{"compound": "adsorbate-free Ni(111) surface", "system": "ordered monolayer of the amine C4H11N (R-NH2 → RNH2*, R = butyl), surface density 5.5 molecules per nm², 2 in each cell", "method": "rev-vdW-DF2", "remark": "this kind of calculation missed its lab check; such tilts were far too large", "average cant angle of the tails, measured from the surface normal [°]": 20.5}